Compound; Space group; System; Method; Remark; Result; observed
Mn3TeS2; No. 72; -; r2SCAN meta-GGA; -; formation energy -0.84 eV/atom; -
P2S7; No. 14; -; r2SCAN+rVV10; -; bulk modulus 12 GPa; -
TiGaAuS4; No. 74; -; r2SCAN+rVV10; -; "density 5.32 g/cm³; energy above competing phases 198 meV/atom; cohesive energy 4.19 eV/atom; states at Fermi level 0.42 per eV per atom"; -
Sn2Cr2S5; No. 2; -; r2SCAN+rVV10; -; calculated band gap 0.00 eV; -
SnSc3; No. 194; -; the RPA on formation and cohesion (on r2SCAN's orbitals); from white Sn; formation energy by the RPA -0.44 eV per atom; -
V3SnO8; No. 1; -; HSE06 fit to orders, Monte Carlo; -; Curie temperature by the fit to orders in HSE06 64 K; -
orthorhombic CoMnSi; No. 62; -; r2SCAN meta-GGA; -; net magnetic moment 1.32 μB/atom; -
Zn2CuCa2N3; No. 15; without spin polarization; r2SCAN meta-GGA; -; formation energy -0.51 eV/atom; -
AuP; P21/c; -; r2SCAN+rVV10; -; formation energy -0.10 eV/atom; -
Cs2SbBrCl5; No. 141; -; HSEsol; -; volume 32.2 Å³/atom; -
Hf6Ge; No. 8; without spin polarization; r2SCAN meta-GGA; -; formation energy -0.21 eV/atom; -
Fe2MgO4; No. 166; -; r2SCAN meta-GGA; -; formation energy -1.98 eV/atom; Fe2MgO4 (Fd-3m): formation enthalpy = -349.9 kcal/mol (298 K)
TiPbO3; No. 57; -; r2SCAN meta-GGA; -; "shear modulus 25 GPa; Young's modulus 62 GPa"; TiPbO3 (P4mm): Young's modulus = 81 GPa (298 K)
LaMo2O6; Pc; -; r2SCAN+U; -; volume 13.3 Å³/atom; -
MnSr3O5; No. 103; -; r2SCAN+U; -; calculated least direct gap 0.79 eV; -
ordered Cs0.75Rb0.25Au; No. 229; -; r2SCAN meta-GGA; -; net magnetic moment 0.00 μB/atom; -
Sc3AlCrN5; R3m; -; r2SCAN meta-GGA; -; "density 4.63 g/cm³; energy above competing phases 78 meV/atom; cohesive energy 6.05 eV/atom"; -
BaSn2S2; P-3m1; (10-11) surface; r2SCAN+rVV10; -; surface energy 0.54 J/m2; -
V4MnCo3; Im-3m; -; r2SCAN meta-GGA; -; "density 7.56 g/cm³; energy above competing phases 43 meV/atom; cohesive energy 4.66 eV/atom; states at Fermi level 0.45 per eV per atom"; -
Li2CoNi6Ga3; I4/mmm; double counting: fixed, bands: r2scan, kelvin: 600; r2SCAN+DMFT at 600 K with a fixed double counting, paramagnetic; -; "paramagnet's gap by DMFT 0.0 eV; paramagnet's largest lasting local moment along one axis by DMFT 1.07 μB; largest instantaneous local moment along one axis by DMFT 1.63 μB"; -
black dioptase (CuSiO3); No. 148; -; r2SCAN+U+rVV10; -; "density 2.99 g/cm³; energy above competing phases 62 meV/atom"; -
GaAgS2; No. 14; -; r2SCAN meta-GGA; -; "density 4.71 g/cm³; energy above competing phases 63 meV/atom; cohesive energy 3.48 eV/atom"; GaAgS2 (chalcopyrite, I-42d): density = 4.72 g/cm³ (X-ray)
ordered In0.5Ga0.5VO3; No. 12; -; r2SCAN+U; -; calculated least direct gap 1.19 eV; -
CaZr2CN2; P-3m1; -; r2SCAN meta-GGA; -; net magnetic moment 0.00 μB/atom; -
Ca3TeSe2; No. 164; -; r2SCAN meta-GGA; -; net magnetic moment 0.00 μB/atom; -
NiAs-type BiNi; -; -; r2SCAN+rVV10; -; volume 18.9 Å³/atom; -
PdSeO3; P21/m; (001) surface; r2SCAN+rVV10; -; surface energy 0.22 J/m2; -
CaSr2Si2O7; No. 113; (211) face; r2SCAN meta-GGA; -; surface energy 0.94 J/m2; -
monoclinic N2O4; No. 14; (001) face; r2SCAN+rVV10; -; surface energy 0.15 J/m2; -
AlGa2Ru4Cr; No. 139; -; r2SCAN meta-GGA; -; "density 9.68 g/cm³; energy above competing phases 7 meV/atom; cohesive energy 5.10 eV/atom; states at Fermi level 1.03 per eV per atom"; -
CdCuO2; No. 14; -; r2SCAN+U; -; calculated least direct gap 0.80 eV; -
GeNbO4; No. 12; -; r2SCAN+rVV10; -; formation energy -2.37 eV/atom; -